Relaxed structures from a DFT study of InAs (F-43m); in shear on (111) along [11-2]

They can include metastable forms, forms that only their symmetry keeps from distorting, and reference structures, such as a clean host or a free molecule. Many lattices were held, and may come from another functional.

The crystal (InAs), relaxed in r2SCAN with its shear strain held at 1.4% and its other strains free:
{"group": "Cm", "cell": {"a": 7.449, "b": 4.329, "c": 4.346, "beta": 125.55}, "sites": [["As", "2a", 0.2503, 0.5, 0.2506], ["In", "2a", 0.4997, 0.5, 0.9994]]}

The crystal (InAs), relaxed in r2SCAN with its shear strain held at 3.5% and its other strains free:
{"group": "Cm", "cell": {"a": 7.402, "b": 4.342, "c": 4.385, "beta": 126.02}, "sites": [["As", "2a", 0.2508, 0.5, 0.2514], ["In", "2a", 0.4992, 0.5, 0.9986]]}

The crystal (InAs), relaxed in r2SCAN with its shear strain held at 7% and its other strains free:
{"group": "Cm", "cell": {"a": 7.326, "b": 4.367, "c": 4.449, "beta": 126.86}, "sites": [["As", "2a", 0.2516, 0.5, 0.2526], ["In", "2a", 0.4984, 0.5, 0.9974]]}

The crystal (InAs), relaxed in r2SCAN with its shear strain held at 10.5% and its other strains free:
{"group": "Cm", "cell": {"a": 7.258, "b": 4.392, "c": 4.514, "beta": 127.81}, "sites": [["As", "2a", 0.2525, 0.5, 0.2536], ["In", "2a", 0.4975, 0.5, 0.9964]]}

The crystal (InAs), relaxed in r2SCAN with its shear strain held at 14% and its other strains free:
{"group": "Cm", "cell": {"a": 7.197, "b": 4.419, "c": 4.578, "beta": 128.85}, "sites": [["As", "2a", 0.2533, 0.5, 0.2544], ["In", "2a", 0.4967, 0.5, 0.9956]]}

The crystal (InAs), relaxed in r2SCAN with its shear strain held at 17.5% and its other strains free:
{"group": "Cm", "cell": {"a": 7.141, "b": 4.444, "c": 4.642, "beta": 129.91}, "sites": [["As", "2a", 0.2543, 0.5, 0.2554], ["In", "2a", 0.4957, 0.5, 0.9946]]}

The crystal (InAs), relaxed in r2SCAN with its shear strain held at 21% and its other strains free:
{"group": "Cm", "cell": {"a": 7.091, "b": 4.469, "c": 4.705, "beta": 131.04}, "sites": [["As", "2a", 0.2554, 0.5, 0.2562], ["In", "2a", 0.4946, 0.5, 0.9938]]}

The crystal (InAs), relaxed in r2SCAN with its shear strain held at 24.5% and its other strains free:
{"group": "Cm", "cell": {"a": 7.046, "b": 4.494, "c": 4.769, "beta": 132.18}, "sites": [["As", "2a", 0.2566, 0.5, 0.2572], ["In", "2a", 0.4934, 0.5, 0.9928]]}

The crystal (InAs), relaxed in r2SCAN with its shear strain held at 28% and its other strains free:
{"group": "Cm", "cell": {"a": 7.007, "b": 4.514, "c": 4.833, "beta": 133.35}, "sites": [["As", "2a", 0.2581, 0.5, 0.2585], ["In", "2a", 0.4919, 0.5, 0.9915]]}

The crystal (InAs), relaxed in r2SCAN with its shear strain held at 31.5% and its other strains free:
{"group": "Cm", "cell": {"a": 6.975, "b": 4.533, "c": 4.898, "beta": 134.53}, "sites": [["As", "2a", 0.2599, 0.5, 0.26], ["In", "2a", 0.4901, 0.5, 0.99]]}

The crystal (InAs), relaxed in r2SCAN with its shear strain held at 38.5% and its other strains free:
{"group": "Cm", "cell": {"a": 6.884, "b": 4.551, "c": 4.732, "beta": 133.06}, "sites": [["As", "2a", 0.4995, 0, 0.734], ["In", "2a", 0.0005, 0, 0.016]]}

The crystal (InAs), relaxed in r2SCAN with its shear strain held at 42% and its other strains free:
{"group": "Cm", "cell": {"a": 6.845, "b": 4.548, "c": 4.619, "beta": 131.84}, "sites": [["As", "2a", 0.4992, 0, 0.7295], ["In", "2a", 0.0008, 0, 0.0205]]}

The crystal (InAs), relaxed in r2SCAN with its shear strain held at 35% and its other strains free:
{"group": "Cm", "cell": {"a": 6.934, "b": 4.543, "c": 4.853, "beta": 134.28}, "sites": [["As", "2a", 0.4998, 0, 0.7374], ["In", "2a", 0.0002, 0, 0.0126]]}

The crystal (InAs), relaxed in PBEsol with its shear strain held at 1.4% and its other strains free:
{"group": "Cm", "cell": {"a": 7.421, "b": 4.313, "c": 4.33, "beta": 125.55}, "sites": [["As", "2a", 0.2503, 0.5, 0.2506], ["In", "2a", 0.4997, 0.5, 0.9994]]}

The crystal (InAs), relaxed in PBEsol with its shear strain held at 3.5% and its other strains free:
{"group": "Cm", "cell": {"a": 7.372, "b": 4.327, "c": 4.368, "beta": 125.99}, "sites": [["As", "2a", 0.2508, 0.5, 0.2516], ["In", "2a", 0.4992, 0.5, 0.9984]]}

The crystal (InAs), relaxed in PBEsol with its shear strain held at 7% and its other strains free:
{"group": "Cm", "cell": {"a": 7.298, "b": 4.351, "c": 4.432, "beta": 126.86}, "sites": [["As", "2a", 0.2516, 0.5, 0.2527], ["In", "2a", 0.4984, 0.5, 0.9973]]}

The crystal (InAs), relaxed in PBEsol with its shear strain held at 10.5% and its other strains free:
{"group": "Cm", "cell": {"a": 7.229, "b": 4.377, "c": 4.496, "beta": 127.82}, "sites": [["As", "2a", 0.2525, 0.5, 0.2537], ["In", "2a", 0.4975, 0.5, 0.9963]]}

The crystal (InAs), relaxed in PBEsol with its shear strain held at 14% and its other strains free:
{"group": "Cm", "cell": {"a": 7.168, "b": 4.403, "c": 4.56, "beta": 128.84}, "sites": [["As", "2a", 0.2534, 0.5, 0.2546], ["In", "2a", 0.4966, 0.5, 0.9954]]}

The crystal (InAs), relaxed in PBEsol with its shear strain held at 17.5% and its other strains free:
{"group": "Cm", "cell": {"a": 7.113, "b": 4.429, "c": 4.623, "beta": 129.94}, "sites": [["As", "2a", 0.2545, 0.5, 0.2554], ["In", "2a", 0.4955, 0.5, 0.9946]]}

The crystal (InAs), relaxed in PBEsol with its shear strain held at 21% and its other strains free:
{"group": "Cm", "cell": {"a": 7.06, "b": 4.455, "c": 4.685, "beta": 131.04}, "sites": [["As", "2a", 0.2556, 0.5, 0.2565], ["In", "2a", 0.4944, 0.5, 0.9935]]}

The crystal (InAs), relaxed in PBEsol with its shear strain held at 24.5% and its other strains free:
{"group": "Cm", "cell": {"a": 7.014, "b": 4.48, "c": 4.747, "beta": 132.19}, "sites": [["As", "2a", 0.2569, 0.5, 0.2575], ["In", "2a", 0.4931, 0.5, 0.9925]]}

The crystal (InAs), relaxed in PBEsol with its shear strain held at 28% and its other strains free:
{"group": "Cm", "cell": {"a": 6.972, "b": 4.501, "c": 4.809, "beta": 133.36}, "sites": [["As", "2a", 0.2585, 0.5, 0.2589], ["In", "2a", 0.4915, 0.5, 0.9911]]}

The crystal (InAs), relaxed in PBEsol with its shear strain held at 35% and its other strains free:
{"group": "Cm", "cell": {"a": 6.891, "b": 4.529, "c": 4.82, "beta": 134.26}, "sites": [["As", "2a", 0.4998, 0, 0.7363], ["In", "2a", 0.0002, 0, 0.0137]]}

The crystal (InAs), relaxed in PBEsol with its shear strain held at 31.5% and its other strains free:
{"group": "Cm", "cell": {"a": 6.937, "b": 4.517, "c": 4.872, "beta": 134.54}, "sites": [["As", "2a", 0.2608, 0.5, 0.2609], ["In", "2a", 0.4892, 0.5, 0.9891]]}

The crystal (InAs), relaxed in RPBE with its shear strain held at 1.4% and its other strains free:
{"group": "Cm", "cell": {"a": 7.626, "b": 4.43, "c": 4.45, "beta": 125.52}, "sites": [["As", "2a", 0.2504, 0.5, 0.2508], ["In", "2a", 0.4996, 0.5, 0.9992]]}

The crystal (InAs), relaxed in RPBE with its shear strain held at 3.5% and its other strains free:
{"group": "Cm", "cell": {"a": 7.577, "b": 4.445, "c": 4.49, "beta": 125.98}, "sites": [["As", "2a", 0.2507, 0.5, 0.2514], ["In", "2a", 0.4993, 0.5, 0.9986]]}

The crystal (InAs), relaxed in RPBE with its shear strain held at 7% and its other strains free:
{"group": "Cm", "cell": {"a": 7.5, "b": 4.469, "c": 4.556, "beta": 126.82}, "sites": [["As", "2a", 0.2514, 0.5, 0.2525], ["In", "2a", 0.4986, 0.5, 0.9975]]}

The crystal (InAs), relaxed in RPBE with its shear strain held at 10.5% and its other strains free:
{"group": "Cm", "cell": {"a": 7.433, "b": 4.494, "c": 4.623, "beta": 127.78}, "sites": [["As", "2a", 0.2523, 0.5, 0.2533], ["In", "2a", 0.4977, 0.5, 0.9967]]}

The crystal (InAs), relaxed in RPBE with its shear strain held at 14% and its other strains free:
{"group": "Cm", "cell": {"a": 7.374, "b": 4.516, "c": 4.692, "beta": 128.79}, "sites": [["As", "2a", 0.2531, 0.5, 0.2542], ["In", "2a", 0.4969, 0.5, 0.9958]]}

The crystal (InAs), relaxed in RPBE with its shear strain held at 17.5% and its other strains free:
{"group": "Cm", "cell": {"a": 7.32, "b": 4.541, "c": 4.759, "beta": 129.85}, "sites": [["As", "2a", 0.2541, 0.5, 0.2551], ["In", "2a", 0.4959, 0.5, 0.9949]]}

The crystal (InAs), relaxed in RPBE with its shear strain held at 21% and its other strains free:
{"group": "Cm", "cell": {"a": 7.271, "b": 4.565, "c": 4.826, "beta": 130.98}, "sites": [["As", "2a", 0.2552, 0.5, 0.256], ["In", "2a", 0.4948, 0.5, 0.994]]}

The crystal (InAs), relaxed in RPBE with its shear strain held at 24.5% and its other strains free:
{"group": "Cm", "cell": {"a": 7.229, "b": 4.587, "c": 4.893, "beta": 132.12}, "sites": [["As", "2a", 0.2565, 0.5, 0.2571], ["In", "2a", 0.4935, 0.5, 0.9929]]}

The crystal (InAs), relaxed in RPBE with its shear strain held at 28% and its other strains free:
{"group": "Cm", "cell": {"a": 7.192, "b": 4.608, "c": 4.959, "beta": 133.3}, "sites": [["As", "2a", 0.258, 0.5, 0.2583], ["In", "2a", 0.492, 0.5, 0.9917]]}

The crystal (InAs), relaxed in RPBE with its shear strain held at 31.5% and its other strains free:
{"group": "Cm", "cell": {"a": 7.161, "b": 4.626, "c": 5.027, "beta": 134.49}, "sites": [["As", "2a", 0.2597, 0.5, 0.2598], ["In", "2a", 0.4903, 0.5, 0.9902]]}

The crystal (InAs), relaxed in RPBE with its shear strain held at 38.5% and its other strains free:
{"group": "Cm", "cell": {"a": 7.069, "b": 4.645, "c": 4.865, "beta": 133.07}, "sites": [["As", "2a", 0.4995, 0, 0.7345], ["In", "2a", 0.0005, 0, 0.0155]]}

The crystal (InAs), relaxed in RPBE with its shear strain held at 42% and its other strains free:
{"group": "Cm", "cell": {"a": 7.022, "b": 4.642, "c": 4.747, "beta": 131.81}, "sites": [["As", "2a", 0.4991, 0, 0.73], ["In", "2a", 0.0009, 0, 0.02]]}

The crystal (InAs), relaxed in RPBE with its shear strain held at 35% and its other strains free:
{"group": "Cm", "cell": {"a": 7.121, "b": 4.636, "c": 4.987, "beta": 134.31}, "sites": [["As", "2a", 0.4998, 0, 0.7377], ["In", "2a", 0.0002, 0, 0.0123]]}
